Simulation summary

With r2SCAN meta-GGA, we obtain for KAm2NbO6 (C2/m) an average QTAIM atomic volume of K of 17.6 Å3, an average QTAIM atomic volume of Am of 17.7 Å3, an average QTAIM atomic volume of Nb of 10.4 Å3 and an average QTAIM atomic volume of O of 14.3 Å3.
Calculations on Tl2SnCl2F2 (No. 139) with r2SCAN+rVV10 shifted to the HSE06 gap yield a refractive index in the long-wavelength limit of 2.16, an electronic dielectric constant of 4.66, a refractive index at 589 nm of 2.33, a birefringence Δn at long wavelengths of 0.188, a 589 nm birefringence of 0.223 and a direct absorption edge (α = 1 μm⁻¹) of 2.67 eV.